Computed values

LaSnF7 (space group P21/c), electrons by HSE06 + SOC => absolute Seebeck coefficient S(T = 300 K) at doping level N = 1e+21 cm⁻³ -7 μV K⁻¹
monoclinic TaS5 (space group P2_1/m), mobile holes (h⁺) by r2SCAN + SOC (remark: The undoped crystal's own electrons and holes change the coefficient by 10 μV/K or more up to 10²¹ per cm³ at 300 K, up to 10²¹ at 600 K and up to 10²¹ at 900 K, and the second set's often at heavier doping and lower temperature too. Those values, of which some even have their sign reversed, hang on the overlap, and on giving electrons and holes the same relaxation time. r2SCAN can close a real gap. HSE06 gives these bands no gap) => absolute Seebeck coefficient S(T = 300 K) at doping level N = 1e+20 cm⁻³ -7 μV K⁻¹
fibrous red phosphorus (space group P-1), negative charge carriers (e⁻) by HSE06 + SOC => absolute Seebeck coefficient S(T = 300 K) at doping level N = 1e+21 cm⁻³ -69 μV K⁻¹
tetragonal BaDy2PdO5 (space group P4/mbm), mobile holes (h⁺) by HSE06 hybrid DFT => absolute Seebeck coefficient S(T = 300 K) at doping level N = 1e+18 cm⁻³ 713 μV K⁻¹, absolute Seebeck coefficient S(T = 300 K) at doping level N = 1e+19 cm⁻³ 515 μV K⁻¹, absolute Seebeck coefficient S(T = 300 K) at doping level N = 1e+20 cm⁻³ 327 μV K⁻¹, absolute Seebeck coefficient S(T = 300 K) at doping level N = 1e+21 cm⁻³ 171 μV K⁻¹
marcasite iron ditelluride (space group Pnnm), negative charge carriers (e⁻) by HSE06 + SOC => absolute Seebeck coefficient S(T = 300 K) at doping level N = 1e+18 cm⁻³ -598 μV K⁻¹, absolute Seebeck coefficient S(T = 300 K) at doping level N = 1e+19 cm⁻³ -402 μV K⁻¹, absolute Seebeck coefficient S(T = 300 K) at doping level N = 1e+20 cm⁻³ -227 μV K⁻¹, absolute Seebeck coefficient S(T = 300 K) at doping level N = 1e+21 cm⁻³ -122 μV K⁻¹
monoclinic Ba3Ca2Si2N6 (space group C2/c), negative charge carriers (e⁻) by HSE06 + SOC => absolute Seebeck coefficient S(T = 300 K) at doping level N = 1e+21 cm⁻³ -22 μV K⁻¹
CuSe2Cl (space group P21/c), electrons by r2SCAN + SOC (remark: The undoped crystal's own electrons and holes change the coefficient by 10 μV/K or more up to 10¹⁸ per cm³ at 600 K and up to 10¹⁹ at 900 K, and the second set's often at heavier doping and lower temperature too. Those values hang on the gap, and on giving electrons and holes the same relaxation time. r2SCAN usually makes a gap too narrow) => absolute Seebeck coefficient S(T = 300 K) at doping level N = 1e+21 cm⁻³ -41 μV K⁻¹
orthorhombic Y3AlC3 (space group Pmma), negative charge carriers (e⁻) by HSE06 + SOC => absolute Seebeck coefficient S(T = 300 K) at doping level N = 1e+20 cm⁻³ 0 μV K⁻¹, absolute Seebeck coefficient S(T = 300 K) at doping level N = 1e+21 cm⁻³ 0 μV K⁻¹
monoclinic Rb3CuO2 (space group P2_1/c), negative charge carriers (e⁻) by r2SCAN + SOC => absolute Seebeck coefficient S(T = 300 K) at doping level N = 1e+21 cm⁻³ -22 μV K⁻¹
trigonal Ca2Bi2Se5 (space group P-3m1), mobile holes (h⁺) by HSE06 + SOC => absolute Seebeck coefficient S(T = 300 K) at doping level N = 1e+21 cm⁻³ 28 μV K⁻¹
Ca4MgSi2N6 (space group Fddd), electrons by r2SCAN + SOC => absolute Seebeck coefficient S(T = 300 K) at doping level N = 1e+21 cm⁻³ -59 μV K⁻¹
orthorhombic Ca3Ga5 (space group Cmcm), mobile holes (h⁺) by HSE06 + SOC => absolute Seebeck coefficient S(T = 300 K) at doping level N = 1e+18 cm⁻³ 5 μV K⁻¹, absolute Seebeck coefficient S(T = 300 K) at doping level N = 1e+19 cm⁻³ 5 μV K⁻¹
orthorhombic MgOs3B4 (space group Cmcm), mobile holes (h⁺) by r2SCAN + SOC (remark: The undoped crystal's own electrons and holes change the coefficient by 10 μV/K or more up to 10²¹ per cm³ at 300 K, up to 10²¹ at 600 K and up to 10²¹ at 900 K, and the second set's often at heavier doping and lower temperature too. Those values, of which some even have their sign reversed, hang on the overlap, and on giving electrons and holes the same relaxation time. r2SCAN can close a real gap. HSE06 gives these bands no gap) => absolute Seebeck coefficient S(T = 300 K) at doping level N = 1e+20 cm⁻³ 1 μV K⁻¹, absolute Seebeck coefficient S(T = 300 K) at doping level N = 1e+21 cm⁻³ -3 μV K⁻¹
cubic Pd2Sc2O7 (space group Fd-3m), mobile holes (h⁺) by HSE06 + SOC (remark: The holes are so heavy that they may hop rather than move in bands, which the calculation assumes) => absolute Seebeck coefficient S(T = 300 K) at doping level N = 1e+18 cm⁻³ 838 μV K⁻¹, absolute Seebeck coefficient S(T = 300 K) at doping level N = 1e+19 cm⁻³ 639 μV K⁻¹, absolute Seebeck coefficient S(T = 300 K) at doping level N = 1e+20 cm⁻³ 442 μV K⁻¹, absolute Seebeck coefficient S(T = 300 K) at doping level N = 1e+21 cm⁻³ 250 μV K⁻¹
monoclinic ZnAl4O7 (space group C2/c), mobile holes (h⁺) by HSE06 + SOC (remark: The holes are so heavy that they may hop rather than move in bands, which the calculation assumes) => absolute Seebeck coefficient S(T = 300 K) at doping level N = 1e+19 cm⁻³ 524 μV K⁻¹, absolute Seebeck coefficient S(T = 300 K) at doping level N = 1e+20 cm⁻³ 330 μV K⁻¹, absolute Seebeck coefficient S(T = 300 K) at doping level N = 1e+21 cm⁻³ 159 μV K⁻¹
orthorhombic NaTa3N5 (space group Cmcm), mobile holes (h⁺) by HSE06 + SOC => absolute Seebeck coefficient S(T = 300 K) at doping level N = 1e+18 cm⁻³ 4 μV K⁻¹, absolute Seebeck coefficient S(T = 300 K) at doping level N = 1e+19 cm⁻³ 4 μV K⁻¹
orthorhombic PbB4O7 (lead tetraborate) (space group Pmn2_1), negative charge carriers (e⁻) by HSE06 + SOC => absolute Seebeck coefficient S(T = 300 K) at doping level N = 1e+21 cm⁻³ -14 μV K⁻¹
CsAlF4·2H2O (space group C2/c), holes by HSE06 + SOC (remark: The holes are so heavy that they may hop rather than move in bands, which the calculation assumes) => absolute Seebeck coefficient S(T = 300 K) at doping level N = 1e+18 cm⁻³ 764 μV K⁻¹, absolute Seebeck coefficient S(T = 300 K) at doping level N = 1e+19 cm⁻³ 566 μV K⁻¹, absolute Seebeck coefficient S(T = 300 K) at doping level N = 1e+20 cm⁻³ 368 μV K⁻¹, absolute Seebeck coefficient S(T = 300 K) at doping level N = 1e+21 cm⁻³ 174 μV K⁻¹
orthorhombic Zn7P10 (space group Fdd2), negative charge carriers (e⁻) by HSE06 + SOC => absolute Seebeck coefficient S(T = 300 K) at doping level N = 1e+21 cm⁻³ -34 μV K⁻¹
tetragonal TiFe4Si3 (space group P4/mmm), negative charge carriers (e⁻) by HSE06 + SOC => absolute Seebeck coefficient S(T = 300 K) at doping level N = 1e+18 cm⁻³ -696 μV K⁻¹, absolute Seebeck coefficient S(T = 300 K) at doping level N = 1e+19 cm⁻³ -499 μV K⁻¹, absolute Seebeck coefficient S(T = 300 K) at doping level N = 1e+20 cm⁻³ -315 μV K⁻¹, absolute Seebeck coefficient S(T = 300 K) at doping level N = 1e+21 cm⁻³ -175 μV K⁻¹
SrLuCuS3 (space group Cmcm), holes by HSE06 + SOC => absolute Seebeck coefficient S(T = 300 K) at doping level N = 1e+18 cm⁻³ 534 μV K⁻¹, absolute Seebeck coefficient S(T = 300 K) at doping level N = 1e+19 cm⁻³ 340 μV K⁻¹, absolute Seebeck coefficient S(T = 300 K) at doping level N = 1e+20 cm⁻³ 167 μV K⁻¹, absolute Seebeck coefficient S(T = 300 K) at doping level N = 1e+21 cm⁻³ 60 μV K⁻¹
In5S5Br (space group Pmn21), holes by HSE06 + SOC => absolute Seebeck coefficient S(T = 300 K) at doping level N = 1e+21 cm⁻³ 19 μV K⁻¹
trigonal Li2SrSiO4 (lithium strontium orthosilicate) (space group P3_121), mobile holes (h⁺) by HSE06 + SOC (remark: The holes are so heavy that they may hop rather than move in bands, which the calculation assumes) => absolute Seebeck coefficient S(T = 300 K) at doping level N = 1e+18 cm⁻³ 732 μV K⁻¹, absolute Seebeck coefficient S(T = 300 K) at doping level N = 1e+19 cm⁻³ 533 μV K⁻¹, absolute Seebeck coefficient S(T = 300 K) at doping level N = 1e+20 cm⁻³ 336 μV K⁻¹, absolute Seebeck coefficient S(T = 300 K) at doping level N = 1e+21 cm⁻³ 146 μV K⁻¹
orthorhombic NaCl3 (sodium trichloride) (space group Pnma), mobile holes (h⁺) by HSE06 + SOC (remark: The holes are so heavy that they may hop rather than move in bands, which the calculation assumes) => absolute Seebeck coefficient S(T = 300 K) at doping level N = 1e+18 cm⁻³ 758 μV K⁻¹, absolute Seebeck coefficient S(T = 300 K) at doping level N = 1e+19 cm⁻³ 560 μV K⁻¹, absolute Seebeck coefficient S(T = 300 K) at doping level N = 1e+20 cm⁻³ 363 μV K⁻¹, absolute Seebeck coefficient S(T = 300 K) at doping level N = 1e+21 cm⁻³ 178 μV K⁻¹
orthorhombic Sr3Al2Sn2 (space group Immm), mobile holes (h⁺) by r2SCAN + SOC (remark: The undoped crystal's own electrons and holes change the coefficient by 10 μV/K or more up to 10²¹ per cm³ at 300 K, up to 10²¹ at 600 K and up to 10²¹ at 900 K, and the second set's often at heavier doping and lower temperature too. Those values, of which some even have their sign reversed, hang on the overlap, and on giving electrons and holes the same relaxation time. r2SCAN can close a real gap. HSE06 gives these bands no gap) => absolute Seebeck coefficient S(T = 300 K) at doping level N = 1e+20 cm⁻³ -3 μV K⁻¹
MgNi3B2 (space group P6422), electrons by r2SCAN + SOC (remark: The undoped crystal's own electrons and holes change the coefficient by 10 μV/K or more up to 10²¹ per cm³ at 300 K, up to 10²¹ at 600 K and up to 10²¹ at 900 K, and the second set's often at heavier doping and lower temperature too. Those values, of which some even have their sign reversed, hang on the overlap, and on giving electrons and holes the same relaxation time. r2SCAN can close a real gap) => absolute Seebeck coefficient S(T = 300 K) at doping level N = 1e+21 cm⁻³ -2 μV K⁻¹
KC3O3 (space group Fddd), holes by HSE06 + SOC => absolute Seebeck coefficient S(T = 300 K) at doping level N = 1e+18 cm⁻³ 681 μV K⁻¹, absolute Seebeck coefficient S(T = 300 K) at doping level N = 1e+19 cm⁻³ 483 μV K⁻¹, absolute Seebeck coefficient S(T = 300 K) at doping level N = 1e+20 cm⁻³ 287 μV K⁻¹, absolute Seebeck coefficient S(T = 300 K) at doping level N = 1e+21 cm⁻³ 103 μV K⁻¹
hexagonal InS (indium monosulfide) (space group P-6m2), mobile holes (h⁺) by r2SCAN + SOC => absolute Seebeck coefficient S(T = 300 K) at doping level N = 1e+21 cm⁻³ 29 μV K⁻¹
Cs2PtI6 (space group Fm-3m), holes by HSE06 + SOC => absolute Seebeck coefficient S(T = 300 K) at doping level N = 1e+18 cm⁻³ 625 μV K⁻¹, absolute Seebeck coefficient S(T = 300 K) at doping level N = 1e+19 cm⁻³ 427 μV K⁻¹, absolute Seebeck coefficient S(T = 300 K) at doping level N = 1e+20 cm⁻³ 238 μV K⁻¹, absolute Seebeck coefficient S(T = 300 K) at doping level N = 1e+21 cm⁻³ 96 μV K⁻¹
monoclinic La3Si3Cl2 (space group C2/m), negative charge carriers (e⁻) by HSE06 + SOC => absolute Seebeck coefficient S(T = 300 K) at doping level N = 1e+18 cm⁻³ -2 μV K⁻¹, absolute Seebeck coefficient S(T = 300 K) at doping level N = 1e+19 cm⁻³ -2 μV K⁻¹, absolute Seebeck coefficient S(T = 300 K) at doping level N = 1e+20 cm⁻³ -2 μV K⁻¹
trigonal Sb4SiTe7 (space group P-3m1), negative charge carriers (e⁻) by HSE06 + SOC => absolute Seebeck coefficient S(T = 300 K) at doping level N = 1e+21 cm⁻³ -46 μV K⁻¹
monoclinic C2H5LiS (lithium ethanethiolate) (space group P2_1/c), negative charge carriers (e⁻) by HSE06 + SOC => absolute Seebeck coefficient S(T = 300 K) at doping level N = 1e+21 cm⁻³ -28 μV K⁻¹